First-principles data

According to HISS, a tellurium dopant on an oxygen site (Te_O) in monoclinic HfO2 (O site, CN = 4 (Hf), d_avg = 2.20 Å, M = 1 μB (q = +5), 0 μB (q = +4), metastable at q = +4) (remark: it has rearranged away from the named sites; one charge is never the lowest (negative U); an unsure charge correction; such values missed their lab check) has a vertical emission energy if radiative (electron capture at charge +5) of 3.97 eV and a vertical photoionization energy (electron release from charge +4) of 5.97 eV.

According to HSE06, an interstitial hydrogen atom (H_i) in beta-Si3N4 (net spin moment: 1 μB for charge 0, 0 μB for charge -1, metastable defect configuration for charge 0) (remark: one charge is never the lowest (negative U); such energies were too low in their lab check) has a vertical emission energy if radiative (electron capture at charge 0) of 2.04 eV, a vertical photoionization energy (electron release from charge -1) of 5.25 eV, a vertical emission energy if radiative (hole capture at charge -1) of 0.51 eV and a vertical photoionization energy (hole release from charge 0) of 3.73 eV.

According to HISS, a platinum dopant on a silicon site (Pt_Si) in 4H-SiC (at the h site of Si, total magnetic moment 2 μ_B for q = 0 and 3 μ_B for q = -1) (remark: the spin is unsure; such values missed their lab check) has a vertical emission energy if radiative (electron capture at charge 0) of 1.44 eV, a vertical photoionization energy (electron release from charge -1) of 2.09 eV, a vertical emission energy if radiative (hole capture at charge -1) of 1.60 eV and a vertical photoionization energy (hole release from charge 0) of 2.24 eV.

According to DD-r²SCAN, an interstitial hydrogen atom (H_i) in quartz (SiO2) (space group P3221) (μ_tot(q = 0) = 1 μB, μ_tot(q = -1) = 0 μB) (remark: one charge is never the lowest (negative U); such values missed their lab check) has a vertical emission energy if radiative (electron capture at charge 0) of 1.24 eV, a vertical photoionization energy (electron release from charge -1) of 6.89 eV, a vertical emission energy if radiative (hole capture at charge -1) of 3.69 eV and a vertical photoionization energy (hole release from charge 0) of 9.34 eV.

At the r²SCAN level, Pt on Si's site next to interstitial H in diamond cubic Si (space group Fd-3m) (net spin 1 μB at charge 0 and 0 μB at charge -1) (remark: the spin is unsure; such energies were too low in their lab check) shows a vertical emission energy if radiative (electron capture at charge 0) of 0.12 eV, a vertical photoionization energy (electron release from charge -1) of 0.35 eV, a vertical emission energy if radiative (hole capture at charge -1) of 0.42 eV and a vertical photoionization energy (hole release from charge 0) of 0.65 eV.

At the HSE06 level, a sulfur dopant on an oxygen site (S_O) in m-ZrO2 (O site, CN = 3 (Zr), d_avg = 2.09 Å, M = 1 μB (q = +3), 0 μB (q = +2), metastable at q = +2) (remark: it has rearranged away from the named sites; one charge is never the lowest (negative U); the host also self-traps holes; such energies were too low in their lab check) shows a vertical emission energy if radiative (hole capture at charge +2) of 0.08 eV and a vertical photoionization energy (hole release from charge +3) of 2.18 eV.